Calculated properties

Formula	Space group	Case	Functional	Result
BaAuSbTe3	P21/m	-	PBEsol	bulk modulus B 33 GPa
RuCo3Ge3Si	R3	neutral Si(Ru) center, 32 atoms/cell	PBEsol	density of states within about 0.4 eV of the Fermi energy 0.470 states/eV per atom; net spin magnetisation per cell 0.000 μ_B; maximum local spin moment 0.000 μ_B
BaLa2Se3	P-3m1	Cl substituting for Se (next to 3 Ba and 3 La), 1 in 12	HSE06	substitutional energy 0.8 eV
Sr3GeO5	I4/mcm	B(Ge) center, 1/4 substitution	BLYP	net spin magnetisation per cell 0.999 μ_B; maximum local spin moment 0.124 μ_B